Crystal & Symmetry & System & Method & Remark & Formation energy [eV] \\
\hline
Y6Si2PTe3 & C2/m & neutral Te vacancy (site 2 of 2), 36-atom cell, from the pure elements & SG4 & doubtful: it includes the strain energy of another functional's geometry & 3.87 \\
TiSn3S7Se & R3m & neutral S vacancy (site 1 of 3), 24-atom cell, from the pure elements & DFT-r2SCAN & - & 1.33 \\
BiCu4P10 & R3m & neutral V_P defect (site 2 of 4), 30-atom cell, from the pure elements & SevenNet-l3i5 (machine-learned potential) & - & 1.49 \\
ZnAgAu4Mg2 & P4/mmm & neutral Au_Ag defect, 32-atom cell, from the pure elements & GAM & doubtful: it includes the strain energy of another functional's geometry & -0.03 \\
SnFeLa2O6 & R-3 & neutral V_Sn defect, 40-atom cell, from the pure elements & DFT-HSE06 & not the ground state & 0.95 \\
sodium orthotitanate & P-1 & neutral V_O defect (site 3 of 4), 36-atom cell, from the pure elements & DFT-r2SCAN & - & 6.06 \\
InLa2Si2 & P4/mbm & neutral V_Si defect, 30-atom cell, from the pure elements & DFT-HSE06 & doubtful: it includes the strain energy of another functional's geometry & 1.31 \\
Bi3Mg4 & I-43d & neutral Mg_Bi defect, 28-atom cell, Bi-rich & DFT-PBEsol & - & 0.89 \\
Ga4In4Se7Te & P1 & neutral V_In defect (site 2 of 4), 32-atom cell, from the pure elements & HSE06+D3(BJ) & doubtful: it includes the strain energy of another functional's geometry & 3.45 \\
disodium hexafluoroiridate & P-31m & neutral Ir_i defect, 27-atom cell, from the pure elements & DFT-HSE06 & doubtful: it includes the strain energy of another functional's geometry & 1.72 \\
NbSe2ICl & P-1 & neutral V_Se defect (site 2 of 2), 30-atom cell, from the pure elements & r²SCAN+D3(BJ) & - & 0.54 \\
Al2In3NP4 & Cm & neutral V_Al defect (next to 1 N), 30-atom cell, from the pure elements & BLYP+D3 & doubtful: it includes the strain energy of another functional's geometry & 3.45 \\
germanium carbide & P2/m & neutral V_Ge defect (site 2 of 2), 32-atom cell, Ge-rich & SOGGA & doubtful: it includes the strain energy of another functional's geometry & 3.22 \\
Mg5Pt3 & P-1 & neutral Mg vacancy (site 2 of 3), 32-atom cell, Pt-rich & DFT-HSE06 & doubtful: it includes the strain energy of another functional's geometry & 0.89 \\
TaMo2TiSi4 & Pmm2 & neutral V_Si defect (next to 2 Mo, 6 Si, 2 Ta and 2 Ti), 32-atom cell, from the pure elements & DFT-PBEsol & - & 2.35 \\
SnPbSSe & P2/m & neutral V_Pb defect (next to 4 S and 2 Se), 32-atom cell, from the pure elements & rMS-RPBEl & doubtful: it includes the strain energy of another functional's geometry & 0.82 \\